DFT results

Formula, Symmetry, Case, Functional, Result
rhombohedral Cu2TiSnO6, #146, -, LDA, net spin moment 0.20 μB per atom
rhombohedral MgCdSe2, #160, (10-10) in-plane biaxial strain of -1%, r²SCAN, E(ε) − E(0) 1.233 meV/atom; ⟨σ∥⟩ (tension positive) -0.719 GPa
tetragonal MnCoAs, #129, (001) in-plane biaxial strain of +2%, GGA-PBE, largest atomic spin magnetic moment 3.284 μB
tetragonal CaCo2Ge2, #139, -, GGA-PBEsol, ρ × λ parallel to the c axis 13.24 10⁻¹⁶ Ω m²